crystal; system; functional; remark; ¹¹⁵In NMR quadrupolar coupling parameter C_Q [MHz]; electric field gradient asymmetry parameter
low-density amorphous structure of InGaZnO₄ at 5.24 grams per cubic centimetre; "In atom (bonded to 4 O; 2.98 Å from the defect) at an O vacancy (charge +2; the missing O was bonded to 1 In and 2 Ga; nearest metals Ga at 1.9 Å, Ga at 2.0 Å, In at 2.6 Å, In at 3.0 Å and Zn at 3.5 Å)"; r2SCAN; "such values missed their lab check, which had only other elements; a learned potential made the glass"; -160; 0.77